Calculated properties

With r2SCAN meta-GGA, we obtain for a Janus monolayer of SnS-type SnGeTe2 with the GeTe half above and the SnTe half below (polar displacement along the zigzag axis, polar-form lattice) (remark: not checked against measurements) a ΔE vs. the polar structure of 144.07 meV per 4-atom cell.